{"compound": "polar orthorhombic (Pca21) HfO2 with Ti on 6.25% of the cation sites", "system": "(111) film at +3% biaxial strain, one quasi-random Hf30Ti2O64 cell", "method": "r2SCAN+rVV10", "effective coordination of Ti atoms": 5.5, "mean interatomic distance from Ti to its bonded neighbors [Å]": 1.979, "effective coordination of Hf atoms": 6.4, "mean interatomic distance from Hf to its bonded neighbors [Å]": 2.130, "effective coordination of O atoms": 3.2, "mean interatomic distance from O to its bonded neighbors [Å]": 2.120}
{"compound": "P42/nmc tetragonal ZrO2 containing 6.25% titanium on the metal sites", "system": "epitaxially strained to the (111) plane of the polar phase at -1% biaxial strain, in its own lowest-energy orientation, single Zr30Ti2O64 SQS", "method": "r2SCAN+rVV10", "effective coordination of Ti atoms": 4.3, "mean interatomic distance from Ti to its bonded neighbors [Å]": 1.891, "effective coordination of Zr atoms": 6.5, "mean interatomic distance from Zr to its bonded neighbors [Å]": 2.144, "effective coordination of O atoms": 3.2, "mean interatomic distance from O to its bonded neighbors [Å]": 2.125}